First-principles data

HSE06 run on NaV3O7 [Pnma, orthorhombic] finished: calculated band gap = 1.56 eV
r2SCAN+rVV10 run on ZrSiPo [P4/nmm, tetragonal] finished: calculated band gap = 0.00 eV
r2SCAN run on FeAl5 [I4/mcm, tetragonal] finished: calculated band gap = 0.00 eV
HSE06 run on Sr3Cu2Sc2O5S2 [I4/mmm, tetragonal] finished: calculated band gap = 3.10 eV [lab value: optical gap 3.1 eV (polycrystal, direct, bulk sample)]
HSE06 run on potassium diselenide [P-62m, hexagonal] finished: calculated band gap = 1.70 eV
r2SCAN+rVV10 run on Ge2Sb2Se5 [P-3m1, trigonal] finished: calculated band gap = 0.31 eV
HSE06 run on Ba3ZnO4 [Pnma, orthorhombic] finished: calculated band gap = 4.35 eV
r2SCAN run on lead fluoride [Fm-3m, cubic] finished: calculated band gap = 4.93 eV [lab value: band gap 5.0 eV (CaF2 type, approximate)]
an optimally tuned hybrid with spin-orbit coupling run on ordered CdGeAs0.5P1.5 [C2, monoclinic] finished: calculated band gap = 1.31 eV
evGW0 run on Bi2MgTe4 [R-3m] finished: calculated band gap = 1.33 eV
HSE06 run on α-calcium hydride finished: calculated band gap = 4.06 eV
HSE06 run on LiSrB3S6 [Cc, monoclinic] finished: calculated band gap = 3.87 eV
HSE06 run on InAl2N3 [Cmc2_1, orthorhombic] finished: calculated band gap = 3.03 eV
HSE06 run on BaAg2Te2 [Pnma] finished: calculated band gap = 1.47 eV
GW (G0W0 from r2SCAN) run on elpasolite K2LiAlF6 finished: calculated band gap = 13.03 eV
HSE06 run on BaW2O6 [Cmcm] finished: calculated band gap = 0.00 eV